Simulation summary

Sc3Hf5Sb4 (space group Amm2); r2SCAN+rVV10; magnetic moment per atom 0.0 μB per atom